First-principles data

## Sc3Hf2ZrP6 in C2/m
LDA results
remark: doubtful: it includes the strain energy of another functional's geometry
enthalpy of mixing ΔH_mix from the R-3m end members ScHfP2 and ScZrP2: 0.056 meV/atom